Simulation summary

## N_O near the a-HfO<sub>2</sub>/a-In<sub>3</sub>GaZn<sub>2</sub>O<sub>8</sub> interface, 0.5 Å into the a-In<sub>3</sub>GaZn<sub>2</sub>O<sub>8</sub> from interface 1
r²SCAN results
remark: one site in one model; a metastable level in HSE06; the glass itself may hold the carrier; includes a wider rearrangement of the stack; the same calculation in HSE06 missed its lab check
(+3/+2) charge transition level above the VBM of amorphous In<sub>3</sub>GaZn<sub>2</sub>O<sub>8</sub>: 0.89 eV
(+2/+1) charge transition level above the VBM of amorphous In<sub>3</sub>GaZn<sub>2</sub>O<sub>8</sub>: 0.67 eV